Compound; Case; Theory; Remark; Intrinsic coercive field from the path's steepest slope (forward) [MV/cm]; Intrinsic coercive field from the path's steepest slope (backward) [MV/cm]
Ge-doped polar orthorhombic Hf0.5Zr0.5O2 (Pca2₁) with Ge on 6.25% of cation sites; (111) layer under equibiaxial strain of 0%, one Hf15Zr15Ge2O64 special quasi-random cell, domain-wall-free polarization reversal through the tetragonal phase; r2SCAN meta-GGA; "the same calculation in r2SCAN+rVV10 missed its lab check; real films switch at far lower fields"; 8.2; 8.3
wurtzite AlN with 41.7% Sc on the cation sublattice; (0001) epitaxial film, biaxial strain of -1%, alloy modelled by one Al28Sc20N48 SQS, spatially uniform P reversal passing through hexagonal BN-like layers; r2SCAN+rVV10; "this method missed its lab check; real films switch at far lower fields"; 22.1; 22.3
ZrO2:(Sc,Nb) in the polar Pca2₁ phase, on 12.5% and 12.5% of cation sites respectively; unstressed, a single quasi-random Zr24Sc4Nb4O64 supercell, uniform P reversal in which polar and spacer layers trade places; DFT (PBEsol); "the same calculation in r2SCAN+rVV10 missed its lab check; another path to the same state is lower; real films switch at far lower fields"; 13.0; 12.9
polar orthorhombic (Pca21) ZrO2 with uncompensated vacancies on 3.12% of the O sites; stress-free, Zr32O62 cell, uniform polarization reversal through the tetragonal structure; r2SCAN meta-GGA; "the same calculation in r2SCAN+rVV10 missed its lab check; real films switch at far lower fields"; 10.8; 10.8
polar orthorhombic HfO2 containing Si on 6.25% of cation sites and uncompensated V_O on 3.12% of O sites; zero stress, one Hf30Si2O62 SQS supercell, coherent switching path through the t-phase; r2SCAN+rVV10; "this method missed its lab check; the tetragonal structure is distorted; real films switch at far lower fields"; 15.5; 10.3
polar orthorhombic (space group No. 29) Hf0.5Zr0.5O2 with Al on 6.25% of cation sites, compensating V_O on 1.56% and uncompensated V_O on 1.56% of O sites; unstressed, a single quasi-random Hf15Zr15Al2O62 supercell, uniform P reversal in which polar and spacer layers trade places; DFT (PBEsol); "the same calculation in r2SCAN+rVV10 missed its lab check; real films switch at far lower fields"; 10.2; 5.6
polar orthorhombic Hf0.5Zr0.5O2 (space group 29) with cation-site Mg at 3.12% and compensating O vacancies on 1.56% of the O sublattice; film orientation (111), biaxial strain -1%, one Zr16Hf15MgO63 SQS, switching path: uniform, via Pbcm, oxygen through the cation planes; r2SCAN+rVV10; "this method missed its lab check; real films switch at far lower fields"; 15.2; 15.4
wurtzite AlN with 16.7% Sc on the cation sublattice; (0001) epitaxial film, biaxial strain of -2%, alloy modelled by one Al40Sc8N48 SQS, spatially uniform P reversal passing through hexagonal BN-like layers; DFT-LDA; "the same calculation in r2SCAN+rVV10 missed its lab check; real films switch at far lower fields"; 37.7; 37.8